DFT results

According to TASK, zinc-blende aluminum arsenide (F-43m) has a theoretical Eg,dir^TASK − Eg,fund^TASK of 1.27 eV.
According to TASK, Ag2BeSiSe4 (I-4) has a theoretical Eg,dir^TASK − Eg,fund^TASK of 0.00 eV.
At the TASK level, CaGa4O7 (C2/c) shows a theoretical Eg,dir^TASK − Eg,fund^TASK of 0.00 eV.
At the TASK level, α-lithium aluminum hexahydride shows a theoretical Eg,dir^TASK − Eg,fund^TASK of 0.15 eV.
At the TASK level, claudetite (arsenic trioxide) shows a theoretical Eg,dir^TASK − Eg,fund^TASK of 0.16 eV.
According to TASK, Ag2MgSiSe4 (I-42m) has a theoretical Eg,dir^TASK − Eg,fund^TASK of 0.04 eV.
According to TASK, CaY2O4 (Fd-3m) has a theoretical Eg,dir^TASK − Eg,fund^TASK of 0.13 eV.
At the TASK level, Hg3SeS2 (C2) shows a theoretical Eg,dir^TASK − Eg,fund^TASK of 0.00 eV.
According to TASK, Re2O5(SO4)2 (Pba2) has a theoretical Eg,dir^TASK − Eg,fund^TASK of 0.01 eV.
At the TASK level, TiSn4O10 (P-1) shows a theoretical Eg,dir^TASK − Eg,fund^TASK of 0.22 eV.
At the TASK level, CaTi(SO4)3 (R3c) shows a theoretical Eg,dir^TASK − Eg,fund^TASK of 0.00 eV.
According to TASK, strontium indate (Pnma) has a theoretical Eg,dir^TASK − Eg,fund^TASK of 0.06 eV.